{"compound": "cubic Sc2O3", "space_group": "Ia-3", "system": "migration of the F(O)–V(O) pair, path: the lowest for long-range travel, charge +3", "method": "GGA-PBEsol", "remark": "the pair may not be bound; a rival form or path lies close; not checked against measurements", "lowest principal value of the saddle's elastic dipole less the ground state's orientation average (positive if it expands the crystal) [eV]": 0.4, "middle principal value of the saddle's elastic dipole less the ground state's orientation average (positive if it expands the crystal) [eV]": 4.1, "highest principal value of the saddle's elastic dipole less the ground state's orientation average (positive if it expands the crystal) [eV]": 7.0}
{"compound": "Nb", "space_group": "Im-3m", "system": "Ru migration by the vacancy mechanism, path: the lowest for long-range travel, on Nb's site, paired with a vacancy of Nb", "method": "r²SCAN", "remark": "a loosely converged saddle; an unconfirmed saddle; the same calculation in PBEsol missed its lab check", "lowest principal value of the saddle's elastic dipole less the ground state's orientation average (positive if it expands the crystal) [eV]": -3.2, "middle principal value of the saddle's elastic dipole less the ground state's orientation average (positive if it expands the crystal) [eV]": 2.5, "highest principal value of the saddle's elastic dipole less the ground state's orientation average (positive if it expands the crystal) [eV]": 2.5}
{"compound": "quartz-type GeO2", "system": "Br hopping between interstitial positions, path: the lowest for long-range travel along one line, charge -1", "method": "r²SCAN", "remark": "a rival form or path lies close; not checked against measurements", "lowest principal value of the saddle's elastic dipole less the ground state's orientation average (positive if it expands the crystal) [eV]": -0.8, "middle principal value of the saddle's elastic dipole less the ground state's orientation average (positive if it expands the crystal) [eV]": 2.0, "highest principal value of the saddle's elastic dipole less the ground state's orientation average (positive if it expands the crystal) [eV]": 5.3}
{"compound": "C", "space_group": "Fd-3m", "system": "migration of the S(C)–V(C) pair, path: the lowest for long-range travel, charge 0", "method": "r²SCAN", "remark": "this method missed its lab check", "lowest principal value of the saddle's elastic dipole less the ground state's orientation average (positive if it expands the crystal) [eV]": -24.3, "middle principal value of the saddle's elastic dipole less the ground state's orientation average (positive if it expands the crystal) [eV]": 25.0, "highest principal value of the saddle's elastic dipole less the ground state's orientation average (positive if it expands the crystal) [eV]": 42.9}
{"compound": "wurtzite BeO", "system": "migration of the Cl(O)–V(O) pair, path: the lowest for long-range travel within one plane, charge +1", "method": "GGA-PBEsol", "remark": "a rival form or path lies close; not checked against measurements", "lowest principal value of the saddle's elastic dipole less the ground state's orientation average (positive if it expands the crystal) [eV]": 0.7, "middle principal value of the saddle's elastic dipole less the ground state's orientation average (positive if it expands the crystal) [eV]": 4.8, "highest principal value of the saddle's elastic dipole less the ground state's orientation average (positive if it expands the crystal) [eV]": 13.6}
{"compound": "rhombohedral LaAlO3", "space_group": "R-3c", "system": "Si migration by the interstitial mechanism, path: the lowest for long-range travel, charge +4", "method": "r²SCAN", "remark": "rough, as the host's stress is far from linear; depends on the cell's size; a rival form or path lies close; not checked against measurements", "lowest principal value of the saddle's elastic dipole less the ground state's orientation average (positive if it expands the crystal) [eV]": -7.8, "middle principal value of the saddle's elastic dipole less the ground state's orientation average (positive if it expands the crystal) [eV]": 6.7, "highest principal value of the saddle's elastic dipole less the ground state's orientation average (positive if it expands the crystal) [eV]": 23.9}
{"compound": "α-CaF2", "system": "B hopping between interstitial positions, path: the lowest for long-range travel, charge -1", "method": "r²SCAN", "remark": "a rival form or path lies close; the supercell may bias an open shell's anisotropy; not checked against measurements", "lowest principal value of the saddle's elastic dipole less the ground state's orientation average (positive if it expands the crystal) [eV]": -4.6, "middle principal value of the saddle's elastic dipole less the ground state's orientation average (positive if it expands the crystal) [eV]": -2.5, "highest principal value of the saddle's elastic dipole less the ground state's orientation average (positive if it expands the crystal) [eV]": 6.5}
{"compound": "W", "space_group": "Im-3m", "system": "V migration by the vacancy mechanism, path: the lowest for long-range travel, on W's site, paired with a vacancy of W", "method": "r²SCAN", "remark": "a rival form or path lies close; the same calculation in PBEsol missed its lab check", "lowest principal value of the saddle's elastic dipole less the ground state's orientation average (positive if it expands the crystal) [eV]": -5.4, "middle principal value of the saddle's elastic dipole less the ground state's orientation average (positive if it expands the crystal) [eV]": 4.6, "highest principal value of the saddle's elastic dipole less the ground state's orientation average (positive if it expands the crystal) [eV]": 4.9}
{"compound": "cubic ZnTe", "system": "O hopping between interstitial positions, path: the lowest for long-range travel, charge 0", "method": "GGA-PBEsol", "remark": "not checked against measurements", "lowest principal value of the saddle's elastic dipole less the ground state's orientation average (positive if it expands the crystal) [eV]": -1.1, "middle principal value of the saddle's elastic dipole less the ground state's orientation average (positive if it expands the crystal) [eV]": -0.5, "highest principal value of the saddle's elastic dipole less the ground state's orientation average (positive if it expands the crystal) [eV]": 1.6}
{"compound": "zircon-type ZrSiO4", "system": "Be hopping between interstitial positions, path: the lowest for long-range travel along one line, charge +2", "method": "GGA-PBEsol", "remark": "not checked against measurements", "lowest principal value of the saddle's elastic dipole less the ground state's orientation average (positive if it expands the crystal) [eV]": -2.4, "middle principal value of the saddle's elastic dipole less the ground state's orientation average (positive if it expands the crystal) [eV]": 0.5, "highest principal value of the saddle's elastic dipole less the ground state's orientation average (positive if it expands the crystal) [eV]": 3.6}
{"compound": "monoclinic ZrO2", "space_group": "P21/c", "system": "Ag migration by the interstitial mechanism, path: the lowest for long-range travel, charge +2", "method": "r²SCAN", "remark": "a rival form or path lies close; the supercell may bias an open shell's anisotropy; not checked against measurements", "lowest principal value of the saddle's elastic dipole less the ground state's orientation average (positive if it expands the crystal) [eV]": 9.9, "middle principal value of the saddle's elastic dipole less the ground state's orientation average (positive if it expands the crystal) [eV]": 11.3, "highest principal value of the saddle's elastic dipole less the ground state's orientation average (positive if it expands the crystal) [eV]": 20.5}
{"compound": "cubic BAs", "space_group": "F-43m", "system": "Co hopping between interstitial positions, path: the lowest for long-range travel, charge 0", "method": "r²SCAN", "remark": "not checked against measurements", "lowest principal value of the saddle's elastic dipole less the ground state's orientation average (positive if it expands the crystal) [eV]": -1.6, "middle principal value of the saddle's elastic dipole less the ground state's orientation average (positive if it expands the crystal) [eV]": 5.0, "highest principal value of the saddle's elastic dipole less the ground state's orientation average (positive if it expands the crystal) [eV]": 7.8}